Task: estimate the r2SCAN result for MgBeGe2P4 (space group I-4) (on the lattice of MgBeSi2P4).
Answer: calculated lowest direct band-gap energy E_dir 1.456 eV